First-principles data

We ran PET-MAD-S 1.6+D3(BJ) (machine-learned potential) on a neutral Bi vacancy (next to 1 Se and 5 Te) in Bi3Sb3Se2Te7 (P1) (30-atom cell, from the pure elements) and found that its formation energy E_f is 1.93 eV.
We ran vdW-DF-cx on the (001) face of tetragonal GaSb (P42/mnm, #136) (4.3 Å thick film) (remark: doubtful: it includes the strain energy of another functional's geometry) and found that its surface energy γ is 0.50 J m-2.
When the (11-20) face of rhombohedral NiPd2Co2 (R3m, #160) (7.8 Å thick film) is calculated with HSE06 (remark: doubtful: the run may have ended in a false, metastable or unconverged electronic or spin state), the electronic DOS in a window of about ±0.2 eV centered on the Fermi energy is 0.244 states/eV per atom, the spin polarization near the Fermi level is -4.20 % and the largest atomic spin magnetic moment is 2.268 Bohr magnetons.
When the (101) face of tetragonal Ni5Pt4Mn (P4/m, #83) (9.2 Å thick film) is calculated with HSE06, the electronic DOS in a window of about ±0.2 eV centered on the Fermi energy is 0.265 states/eV per atom and the spin polarization near the Fermi level is -17.58 %.
We ran PBEsol on the (100) face of tetragonal RhMnCaP2 (I-4m2, #119) (7.9 Å thick film) (remark: doubtful) and found that its electronic DOS in a window of about ±0.2 eV centered on the Fermi energy is 0.704 states/eV per atom, its spin polarization near the Fermi level is -8.46 % and its largest atomic spin magnetic moment is 2.396 Bohr magnetons.
When Sn_Mg in tetragonal Ga2TiMg (P4/mmm, #123) (1 in every 8 substituted) is calculated with PBEsol, the electronic DOS in a window of about ±0.4 eV centered on the Fermi energy is 0.467 states/eV per atom.
We ran LDA on the (0001) face of trigonal AlFe2 (P-3m1, #164) (7.6 Å thick film) and found that its net spin moment is 1.34 μB/atom.
We ran rMS-RPBEl on neutral V_Pd (14-fold site) in tetragonal Pd6Y2B (P4/mmm, #123) (36-atom simulation cell, with respect to the elemental phases) (remark: doubtful: it includes the strain energy of another functional's geometry) and found that its formation energy E_f is 1.13 eV.
When ZrTiAg (P4/nmm) is calculated with MS-B86bl, the electronic DOS in a window of about ±0.4 eV centered on the Fermi energy is 0.871 states/eV per atom.
We ran PBE0 on monoclinic Al2Ga2B3P7 (Cm, #8) and found that its calculated largest eigenvalue gap in the neighborhood of the Fermi level is 2.096 eV and its calculated electronic gap between occupied and empty levels is 2.096 eV.
When Mg6MnGa2 (P-62m) is calculated with vdW-DF-cx (remark: not the ground state; doubtful: it includes the strain energy of another functional's geometry), the formation enthalpy is 0.03 eV/atom.
When the (010) face of monoclinic Mg5CaSe6 (C2/m, #12) (5.9 Å thick film) is calculated with LDA (remark: doubtful: it includes the strain energy of another functional's geometry), the surface energy γ is 1.16 J m-2.
When neutral V_Si (next to 2 Si and 2 Sn) in triclinic Sn5Ge3Si4 (P1, #1) (24-atom simulation cell, with respect to the elemental phases) is calculated with TM (remark: doubtful: it includes the strain energy of another functional's geometry), the formation energy E_f is 1.30 eV.
We ran HSE06 on orthorhombic HgNi5 (Cmmm, #65) (remark: doubtful: the cell isn't fully relaxed) and found that its volume per atom is 13.4 Å3/atom.
We ran PBEsol+D3(BJ) on triclinic Al2Ga4AsSb5 (P1, #1) and found that its calculated largest eigenvalue gap in the neighborhood of the Fermi level is 0.395 eV and its calculated electronic gap between occupied and empty levels is 0.395 eV.
We ran HSE06 on F substituting for O in CuO (P42/mmc) (5% F) and found that its electronic DOS in a window of about ±0.4 eV centered on the Fermi energy is 0.384 states/eV per atom.